First-principles data

SrY2Ag2Al7 (C2/m), neutral Sr interstitial, 36-atom cell, from the pure elements / r2SCAN+SOC (remark: doubtful: it includes the strain energy of another functional's geometry) / E_f 4.44 eV